PBEsol gives B₃Hf₂ (Cmcm, orthorhombic) a density of states within about 0.4 eV of the Fermi level of 0.311 states/eV per atom.
PBEsol predicts that a Se dopant on an O site in rutile O₂V (1/16 substitution) has a density of states within about 0.4 eV of the Fermi level of 0.501 states/eV per atom, a spin polarisation near the Fermi level of 37.82 %, a net spin moment of the cell of 3.785 μB and a largest spin moment on one atom of 1.034 μB.
HSE06 predicts that a Sc dopant on a Ca site in orthorhombic CaO₃V (Pnma, orthorhombic) (1/8 substitution) (remark: doubtful: the cells may be in different spin or electronic states, so their differences needn't come from the stated change) has a net spin moment of the cell of 9 μB.
mBEEF predicts that a neutral Zr antisite on the Hf site in Hf₃NZr (Pm3̄m, cubic) (35-site supercell, all Δμ = 0 relative to the elemental phases) (remark: doubtful: it includes the strain energy of another functional's geometry) has a defect formation energy of -0.08 eV.
HSEsol gives a thin (112̄0)-oriented layer of HgO₂Sr (~12 Å thick, outermost Hg replaced by Zn) a calculated smallest direct gap of 3.877 eV.
LDA gives the (110) surface of ThNiSi (I41md) (5.7 Å film) a work function of 3.77 eV.
HSE06 predicts that AsB₅N₃P (Imm2, orthorhombic) has a calculated widest gap near the Fermi level of 1.293 eV and a calculated gap between filled and empty levels of 1.293 eV.
PBEsol predicts that Cu₄ScY₅ (P4/mmm, tetragonal) has a density of states within about 0.4 eV of the Fermi level of 0.950 states/eV per atom.
WC predicts that a Sb dopant on a Si site (site 1 of 2) in C₅NbSi₂Ti₂ (P3m1, trigonal) (1/8 substitution) (remark: doubtful: it includes the strain energy of another functional's geometry) has a substitution energy of 2.93 eV.
evGW0@r2SCAN predicts that an Au dopant on an Ag site (site 2 of 2) in Ag₂LiSbSe₄ (I4̄, tetragonal) (1/8 substitution) has a calculated gap between filled and empty levels of 0.769 eV.
r2SCAN+D3(BJ) predicts that δ-Al₃Pd₂ has an energy of formation of -0.80 eV/atom.
rev-vdW-DF2+U predicts that HoVO4 (I41/amd) has a largest spin moment on one atom of 3.898 μB.
PBEsol predicts that a neutral C interstitial in Y6Rh5Ga (C2/m) (24-atom cell) has a density of states within about 0.4 eV of the Fermi level of 0.516 states/eV per atom.
rev-vdW-DF2 predicts that a (0 1 0)-oriented surface of CdClO₂Sb (P2₁/m, monoclinic) (12.0 Å thick film) has an ionization energy of 6.12 eV.
r2SCAN gives a (0 0 1)-oriented surface of F₆NaRh (Fm3̄m, cubic) (4.2 Å thick film) an electron affinity of 7.47 eV.
r2SCAN+D3(BJ)-ATM predicts that an In dopant on a Sn site in Se₄SnZn₂ (I4̄2m, tetragonal) (1/5 substitution) (remark: doubtful: it includes the strain energy of another functional's geometry) has a substitution energy of 0.33 eV.
HSE06 gives a Br dopant on a Te site (site 2 of 3) in Pd₃PtTe₈ (C2/m, monoclinic) (1/24 substitution) a density of states within about 0.4 eV of the Fermi level of 0.359 states/eV per atom.
HSE06 gives a (1 0 0)-oriented surface of AgO₃Ta (P4/mbm, tetragonal) (8.3 Å thick film) a calculated band gap of 3.56 eV.
PET-MAD-S 1.6 (machine-learned potential) predicts that the (10-10) surface of Ti6PtTe2 (P-62m) (6.2 Å film) has a surface energy of 1.28 J/m2.
HSE12s gives a 2D form of SnTe₄Zr (remark: doubtful: this k-mesh is coarse for a metal) a work function of 5.54 eV.
rev-vdW-DF2 predicts that a neutral Ag vacancy in La2AgAl7 (P4mm) (40-atom cell) has a density of states within about 0.4 eV of the Fermi level of 0.384 states/eV per atom.
N12 gives a thin (112̄0)-oriented layer of As₂CuY₂ (about 8 Å thick, orientation given in the ordered crystal's axes, with gold in place of the outermost copper) a work function of 3.66 eV.
HSE06 predicts that a (0 1 0)-oriented surface of Al₄As₄GaP (Imm2, orthorhombic) (10.0 Å thick film) has a mean distance to the nearest neighbour of 2.409 Å, a distance between the film's outermost nuclei of 8.351 Å and a shortest distance between two atoms of 2.400 Å.
HSEsol gives a 2D form of ClRhTe (C2/m, monoclinic) (2L) an electron affinity of 4.28 eV.